Crystal & Symmetry & System & Theory & Result \\
\hline
monoclinic bismuth sulfide Bi$_2$S$_3$ & #14 & neutral S vacancy (V$_{\mathrm{S}}$), sulfur-rich environment & r2SCAN+rVV10 & defect formation energy 0.97 eV \\
tetragonal intermetallic La$_2$NiAg$_2$ & #139 & - & r²SCAN & calculated density 7.93 g cm⁻³; energy above the lowest-energy combination of other phases 86 meV atom⁻¹; atomisation energy per atom 3.86 eV atom⁻¹; N(E$_F$) 0.67 per eV per atom \\